First-principles data

| formula | space group | system | theory | remark | result | measured |
|---|---|---|---|---|---|---|
| bare C54-TiSi2(001) | - | Cl atom (in Cl2HSi; bonded to Si, and to Ti of the surface; one of 2 alike) of reacted SiHCl3 (split into Cl2HSi (on Si and Ti) and Cl (on Ti)), coverage 0.64 per nm² | r2SCAN+rVV10 | the thin slab distorts; the surface is metastable, as it has a lower form; other products may be lower | bond length Cl-Si 2.16 Å; bond length Cl-Ti (to the surface) 2.64 Å; height above the adsorbate-free surface's top heavy atom 2.6 Å | - |
| polar orthorhombic HfO2 (space group 29) with cation-site Dy at 18.8% and compensating O vacancies on 4.69% of the O sublattice | - | stress-free, one quasi-random Hf26Dy6O61 cell, single domain, axis 1 the long one and 3 along the polarization as counted from fluorite | PBEsol | not checked against measurements; the polar phase is strongly distorted | piezoelectric constant d33 -1.2 pm/V; piezoelectric constant d31 2.9 pm/V; piezoelectric constant d32 -0.2 pm/V; piezoelectric constant d15 5.2 pm/V; piezoelectric constant d24 10.1 pm/V; piezoelectric constant d33,f of a clamped film (along c) -0.28 pm/V | - |
| bare Ru(0001) slab | - | Hf(NO3)4 adsorbed on a full inhibitor layer of acetylacetone (enol) (bound by Hacac → C5H7O2* + ½ H2; 2.5 per nm²), 1.57 nm² cell | rev-vdW-DF2//r2SCAN+rVV10 | not checked against measurements; it binds more strongly between the inhibitors; the adsorbed precursor is ionized, so this holds only at about one per cell | molecular adsorption energy (negative if bound) -0.90 eV | - |
| wurtzite ZnO | P63mc | P on O's site, in its lowest form at each charge | r2SCAN | not checked against measurements | transition level above valence band (0/-1) 1.01 eV; pressure coefficient of the transition level's height above the valence band (0/-1) -3 meV/GPa; pressure coefficient of the transition level's depth below the conduction band (0/-1) 13 meV/GPa | ZnO (P63mc): defect level above the valence band 130 meV (for P, acceptor, O site) |
| wurtzite AlN | P63mc | H on N's site, neutral, H relaxed off the site, like an interstitial beside a vacancy, 1e20 defects/cm³ | PBEsol (partly with r2SCAN force constants) + T-matrix and Boltzmann transport | the same calculation in r2SCAN missed its lab check | mean phonon-defect scattering rate from the mass change alone (2 THz) 0.029 ns⁻¹; mean phonon-defect scattering rate from the mass change alone (3 THz) 0.14 ns⁻¹; mean phonon-defect scattering rate from the mass change alone (4 THz) 0.40 ns⁻¹; mean phonon-defect scattering rate from the mass change alone (6 THz) 1.9 ns⁻¹; mean phonon-defect scattering rate from the mass change alone (8 THz) 8.1 ns⁻¹; mean phonon-defect scattering rate from the mass change alone (12 THz) 5.7 ns⁻¹ | - |
| rearranged, fluorinated (-111) surface of monoclinic ZrO2 with fluorine on it, after adsorbing 1.5 molecules of HF per square nanometer | - | removal of one surface atom as ZrF4(g), 1.33 nm² cell | RPBE//r2SCAN+rVV10 | not checked against measurements; an upper bound | removal energy (at the easiest site found, with any ligands taken from the surface) 0.12 eV | - |
| Si0.5Ge0.5(100)-(2×1), with one F on each dimer atom | - | etch step (*Si)GeF3 + HF(g) → *SiH + GeF4(g) (HF breaking the last Ge-Si back bond; once the site has reacted with 2 F2), at a site where one Ge atom starts bonded to F at 1.70, F at 1.74, F at 1.75, Si at 2.38 Å, 1.22 nm² cell | r2SCAN+rVV10 | one random arrangement of the alloy | length of the new Si-H bond in the product 1.48 Å | - |
| gas-phase reaction AlH2(N(CH3)2) → AlH3 + CH3NCH2 | - | - | CCSD(T)//PBE0-D3(BJ) | the same calculation in ωB97M-V missed its lab check | reaction enthalpy at 298 K 188.9 kJ/mol | - |
| vacuum-separated Hf0.5Zr0.5O2 (011) slab containing 8 cation layers and constructed from the monoclinic structure (space group P21/c) | - | Hf and Zr in alternate planes, with 2 H2O taken up on each face per 38 Å² cell | r2SCAN+rVV10 | not checked against measurements | surface stress along the cell's 5.11 Å edge (positive if tensile) -1.38 N/m; surface stress perpendicular to the cell's 5.11 Å edge (positive if tensile) 0.00 N/m; magnitude of the shear surface stress along the cell's 5.11 Å edge 0.73 N/m | - |
| the reaction SiClI2* → SiI2* + Cl* on Co/Si-terminated CoSi2(110) | - | - | RPBE//rev-vdW-DF2 | - | activation barrier from the adsorbed reactant 0.37 eV | - |
| non-crystalline Al2O3 with 7.2 surface OH groups per square nanometer | - | reaction [C4H10O3P]* + Mo(CO)6 → [C4H10O3P]Mo(CO)5* + CO at a full inhibitor layer of butylphosphonic acid (bound by BuPO3H2 + OH* → PC4H10O3* + H2O; 5.4 per nm²), 1.11 nm² cell | ωB97M-V//r2SCAN+rVV10 | not checked against measurements; one patch of a glass that a learned potential made; the reference layer relaxed to a lower form; the slab has a lower form | reaction energy (from the separated reactants to the separated products) 1.13 eV | - |
| single Fe atom on freestanding pristine monolayer 1H-WSe2 | - | - | RPBE on r2SCAN+rVV10 geometries | not checked against measurements; the saddle is unconfirmed; assumes that the spin changes freely | barrier to pass through the sheet from where it lands 0.88 eV | - |
| SiO2 on Si0.75Ge0.25(110) strained to the silicon lattice | - | Si dangling bond (backed by three Si, a centre of the Pb family) with added H near the interface, 1.0 Å into the Si0.75Ge0.25 from interface 1 | r2SCAN | one site in one model; a lower structure may be missing; the same calculation in HSE06 missed its lab check | binding energy (positive if bound) relative to interstitial H 9.5 Å into the Si0.75Ge0.25 (Fermi level at the VBM of Si0.75Ge0.25) 2.38 eV; binding energy (positive if bound) relative to interstitial H 9.5 Å into the Si0.75Ge0.25 (Fermi level at mid-gap of Si0.75Ge0.25) 2.65 eV; binding energy (positive if bound) relative to interstitial H 9.5 Å into the Si0.75Ge0.25 (Fermi level at the CBM of Si0.75Ge0.25) 2.24 eV | - |
| diamond cubic silicon | - | In_Si–Zn_Si pair, charge 0, spin 1/2, about Cs symmetry, nucleus: Zn with 3 Si at 2.32 to 2.38 Å and 1 In at 2.89 Å, part of the defect, 2.38 Å from the atom with the most spin | PBEsol on HSE06 geometries | the cell is far too small for this state; the isotropic part lacks core polarization | isotropic ⁶⁷Zn hyperfine coupling a -3.44 MHz; axial ⁶⁷Zn hyperfine coupling b (A∥ = a + 2b) 5.22 MHz | - |
| TiN(100) surface carrying 1.4 adsorbed oxygen atoms per nm², with no adsorbates beforehand | - | reaction H2O(g) → O(surface) + H2(g), 0.71 nm² cell | RPBE//r2SCAN+rVV10 | not checked against measurements; a rebuilt layer, which a real surface needn't reach | mean reaction energy (from zero up to this coverage) -0.53 eV | - |
| Li2PtSb | #216 | r2SCAN structure | HSE06 + Boltzmann transport with a constant mean free path | the same calculation in r2SCAN missed its lab check | apparent carrier density from the size of the mean Hall coefficient at 295 K 2.45 ×10²² cm⁻³; Hall mobility at 295 K per nm of mean free path 2.19 cm²/(V s) | - |